{"formula": "rutile germanium dioxide", "sg": "P4₂/mnm", "case": "Hg substituting for Ge (Hg_Ge), charge 0, spin 1, about D2h symmetry, nucleus: O with 3 Ge at 1.87 to 1.91 Å, 4.45 Å from the atom with the most spin, mean of 8 alike", "xc": "HSE", "isotropic hyperfine interaction with the oxygen-17 nucleus [MHz]": -1.15, "anisotropic ¹⁷O hyperfine coupling constant b (A∥ = a + 2b) [MHz]": -1.22, "electric quadrupole interaction constant eQV_zz/h of O-17 [MHz]": 8.00, "EFG asymmetry parameter η": 0.11, "Voronoi atomic spin population ρ [electrons]": 0.012, "spin-up minus spin-down p occupation in the atom's PAW sphere [electrons]": 0.011}
{"formula": "HfZrO4", "sg": "Pc", "case": "Y on Hf's site next to interstitial H, polar orthorhombic phase, Hf and Zr in alternate (001) planes, charge -1, spin 1/2, about C1 symmetry, nucleus: O with 1 Hf at 2.10 Å, 2 Zr at 2.13 to 2.20 Å and 1 Y at 2.38 Å, 2.2 Å from the atom with the most spin", "xc": "PBEsol on HSE06 geometries", "remark": "this charge is never the stable one", "isotropic hyperfine interaction with the oxygen-17 nucleus [MHz]": -5.92, "anisotropic ¹⁷O hyperfine coupling constant b (A∥ = a + 2b) [MHz]": -5.00, "electric quadrupole interaction constant eQV_zz/h of O-17 [MHz]": 1.50, "Voronoi atomic spin population ρ [electrons]": 0.050}
{"formula": "hafnium silicate", "sg": "I4₁/amd", "case": "Ti–vacancy complex (Ti_Hf–V_Si), charge -1, spin 1/2, about C2v symmetry, nucleus: O with 1 O at 1.31 Å and 2 Hf at 2.14 to 2.81 Å, with the most spin, mean of 2 alike", "xc": "PBEsol on HSE06 geometries", "isotropic hyperfine interaction with the oxygen-17 nucleus [MHz]": -18.3, "anisotropic ¹⁷O hyperfine coupling constant b (A∥ = a + 2b) [MHz]": -80.8, "Voronoi atomic spin population ρ [electrons]": 0.479}
{"formula": "sapphire (alumina)", "case": "Ca–H complex (Ca_Al–Hᵢ), charge -1, spin 1/2, about C1 symmetry, nucleus: O with 3 Al at 1.81 to 1.93 Å, 1 H at 1.98 Å and 1 Ca at 2.08 Å, 1.98 Å from the atom with the most spin", "xc": "PBEsol on HSE06 geometries", "remark": "this charge is never the stable one", "isotropic hyperfine interaction with the oxygen-17 nucleus [MHz]": -49.7, "anisotropic ¹⁷O hyperfine coupling constant b (A∥ = a + 2b) [MHz]": -9.50, "electric quadrupole interaction constant eQV_zz/h of O-17 [MHz]": 3.50, "Voronoi atomic spin population ρ [electrons]": 0.056}
{"formula": "m-hafnium oxide", "case": "Ba–Nb complex (Ba_Hf–Nb_Hf), charge -2, spin 1/2, about C1 symmetry, nucleus: O with 1 Nb at 1.92 Å, 1 Hf at 1.98 Å and 1 Ba at 2.37 Å, 1.92 Å from the atom with the most spin", "xc": "DD-PBE0 on HSE06 geometries", "isotropic hyperfine interaction with the oxygen-17 nucleus [MHz]": 2.60, "anisotropic ¹⁷O hyperfine coupling constant b (A∥ = a + 2b) [MHz]": -1.48, "electric quadrupole interaction constant eQV_zz/h of O-17 [MHz]": 2.74, "Voronoi atomic spin population ρ [electrons]": 0.006}
{"formula": "monoclinic zirconia", "case": "Mg–vacancy complex (Mg_Zr–V_O), charge -1, spin 1/2, on the O site with 3 Zr at a mean 2.09 Å, about C1 symmetry, nucleus: O with 2 Zr at 2.00 to 2.03 Å and 1 Mg at 2.13 Å, 3.62 Å from the atom with the most spin", "xc": "HSE", "isotropic hyperfine interaction with the oxygen-17 nucleus [MHz]": -10.8, "anisotropic ¹⁷O hyperfine coupling constant b (A∥ = a + 2b) [MHz]": -1.82, "electric quadrupole interaction constant eQV_zz/h of O-17 [MHz]": 0.96, "EFG asymmetry parameter η": 0.42, "Voronoi atomic spin population ρ [electrons]": 0.028, "net s-electron spin within the atom's projector augmented-wave sphere [electrons]": 0.001}
{"formula": "β-Ga2O3", "sg": "C2/m", "case": "Re on Ga's site, charge +3, spin 1/2, on the Ga site with 6 O at a mean 2.00 Å, about Cs symmetry, nucleus: O with 3 Ga at 1.94 to 2.15 Å and 1 Re at 2.02 Å, 2.02 Å from the atom with the most spin, mean of 2 alike", "xc": "DD-PBE0 on HSE06 geometries", "isotropic hyperfine interaction with the oxygen-17 nucleus [MHz]": -1.32, "anisotropic ¹⁷O hyperfine coupling constant b (A∥ = a + 2b) [MHz]": -6.03, "electric quadrupole interaction constant eQV_zz/h of O-17 [MHz]": -2.61, "Voronoi atomic spin population ρ [electrons]": 0.040}
{"formula": "cubic Y2O3", "sg": "Ia-3", "case": "Al on Y's site next to interstitial H, charge 0, spin 1/2, on the Y site with 6 O at a mean 2.28 Å, about C1 symmetry, nucleus: O with 4 Y at 2.27 to 2.28 Å and 1 H at 2.59 Å, 2.59 Å from the atom with the most spin", "xc": "HSE", "remark": "this charge is never the stable one", "isotropic hyperfine interaction with the oxygen-17 nucleus [MHz]": -12.4, "anisotropic ¹⁷O hyperfine coupling constant b (A∥ = a + 2b) [MHz]": -6.45, "electric quadrupole interaction constant eQV_zz/h of O-17 [MHz]": -0.90, "EFG asymmetry parameter η": 0.73, "Voronoi atomic spin population ρ [electrons]": 0.036, "net s-electron spin within the atom's projector augmented-wave sphere [electrons]": 0.002}
{"formula": "alpha-quartz silica", "sg": "P3₂21", "case": "Tc substituting for Si (Tc_Si), charge +1, spin 1, about C2 symmetry, nucleus: O with 2 Si at 1.60 to 1.62 Å, 3.53 Å from the atom with the most spin, mean of 2 alike", "xc": "PBEsol on HSE06 geometries", "isotropic hyperfine interaction with the oxygen-17 nucleus [MHz]": -0.92, "anisotropic ¹⁷O hyperfine coupling constant b (A∥ = a + 2b) [MHz]": -0.36, "electric quadrupole interaction constant eQV_zz/h of O-17 [MHz]": -5.02, "Voronoi atomic spin population ρ [electrons]": 0.003}
{"formula": "zircon-type ZrSiO₄", "case": "F–P complex (F_O–P_Si), charge +1, spin 1/2, about Cs symmetry, nucleus: O with 1 P at 1.54 Å and 2 Zr at 2.27 to 2.28 Å, 1.54 Å from the atom with the most spin", "xc": "DD-PBE0 on HSE06 geometries", "remark": "this charge is never the stable one", "isotropic hyperfine interaction with the oxygen-17 nucleus [MHz]": -57.9, "anisotropic ¹⁷O hyperfine coupling constant b (A∥ = a + 2b) [MHz]": -15.4, "electric quadrupole interaction constant eQV_zz/h of O-17 [MHz]": -5.27, "Voronoi atomic spin population ρ [electrons]": 0.085}